First-principles data

non-crystalline InGaZnO$_{4}$, 11 non-hydroxyl O atoms (those within 4 Å of the defect) at interstitial H (charge +1; as a hydroxyl; nearest metals In at 2.4 Å, In at 2.6 Å, Ga at 2.9 Å, In at 3.0 Å and Ga at 3.1 Å) / r2SCAN meta-GGA (remark: not checked against measurements; a learned potential made the glass; without the cell's charged background, about 0.2 eV higher per unit of positive charge) / mean O 1s binding energy shift in the initial-state approximation, relative to the same atoms without the defect 0.15 eV
amorphous Al$_{2}$O$_{3}$ on ($\bar{2}$01) β-Ga$_{2}$O$_{3}$, model's 55 O atoms bonded to three Al in the amorphous Al2O3 in a stack / PBEsol on HSE06 geometries (remark: atoms' shifts narrowly missed their lab check; one small model of the interface; the glass has partly ordered; includes this model's interface dipole) / mean initial-state O 1s binding-energy shift (relative to the mean line inside the β-Ga2O3) -0.75 eV / lowest initial-state O 1s binding-energy shift (relative to the mean line inside the β-Ga2O3) -1.93 eV / highest initial-state O 1s binding-energy shift (relative to the mean line inside the β-Ga2O3) 0.13 eV
amorphous InGaO_x (In/Ga = 1/1), 14 non-hydroxyl O atoms (those within 4 Å of the defect) at interstitial H (charge +1; as a hydroxyl; nearest metals Ga at 2.5 Å, Ga at 2.7 Å, In at 2.7 Å, In at 2.7 Å and Ga at 2.8 Å) / r2SCAN meta-GGA (remark: not checked against measurements; a learned potential made the glass; without the cell's charged background, about 0.2 eV higher per unit of positive charge) / mean O 1s binding energy shift in the initial-state approximation, relative to the same atoms without the defect 0.13 eV
amorphous InGaO_x (In/Ga = 2/1), 21 non-hydroxyl O atoms (those within 4 Å of the defect) at an O vacancy holding two H (charge +2; as one H on metal and a hydroxyl; the missing O was bonded to 3 In and 1 Ga; nearest metals In at 2.1 Å, Ga at 2.1 Å, In at 2.4 Å, In at 2.6 Å and In at 3.3 Å) / r2SCAN meta-GGA (remark: not checked against measurements; a learned potential made the glass; without the cell's charged background, about 0.2 eV higher per unit of positive charge) / mean O 1s binding energy shift in the initial-state approximation, relative to the same atoms without the defect 0.17 eV
amorphous indium gallium zinc oxide with an atomic ratio of In:Ga:Zn = 1:1:2, 11 O atoms (those within 4 Å of the defect) at an O vacancy (charge +2; the missing O was bonded to 1 In and 2 Ga; nearest metals In at 2.2 Å, Ga at 3.0 Å, Ga at 3.0 Å, Zn at 3.1 Å and Ga at 3.4 Å) / r2SCAN meta-GGA (remark: not checked against measurements; a learned potential made the glass; without the cell's charged background, about 0.2 eV higher per unit of positive charge) / mean O 1s binding energy shift in the initial-state approximation, relative to the same atoms without the defect 0.23 eV
amorphous indium gallium zinc oxide with an atomic ratio of In:Ga:Zn = 1:1:4, 12 O atoms (those within 4 Å of the defect) at an O vacancy (charge +2; the missing O was bonded to 2 In, 1 Ga and 1 Zn; nearest metals In at 1.9 Å, Zn at 2.0 Å, Ga at 2.4 Å, In at 2.6 Å and Zn at 3.2 Å) / r2SCAN meta-GGA (remark: not checked against measurements; a learned potential made the glass; without the cell's charged background, about 0.2 eV higher per unit of positive charge) / mean O 1s binding energy shift in the initial-state approximation, relative to the same atoms without the defect -0.06 eV
ZrO2/SiO2 on Si(001), model's 9 O atoms bonded to four Zr in the amorphous ZrO2 in a stack / PBEsol on HSE06 geometries (remark: atoms' shifts narrowly missed their lab check; one small model of the interface; includes this model's interface dipole) / average initial-state O 1s XPS shift from the mean binding energy inside the amorphous SiO$_{2}$ on the top side of the channel 0.04 eV / min. initial-state O 1s CLS w.r.t. the average BE within a-SiO$_{2}$ on the upper channel face -0.30 eV / highest initial-state ΔE$_{B}$(O 1s) relative to the mean E$_{B}$ inside the amorphous SiO$_{2}$ layer on the upper side of the channel 0.43 eV
amorphous GaZnO_x (Ga/Zn = 1/1), 11 O atoms (those within 4 Å of the defect) at interstitial H (charge -1; as H on metal; nearest metals Zn at 1.6 Å, Ga at 2.6 Å, Zn at 2.6 Å, Zn at 3.0 Å and Ga at 3.1 Å) / r2SCAN meta-GGA (remark: not checked against measurements; a learned potential made the glass; usually not the lowest form at this charge; without the cell's charged background, about 0.2 eV higher per unit of positive charge) / mean O 1s binding energy shift in the initial-state approximation, relative to the same atoms without the defect -0.10 eV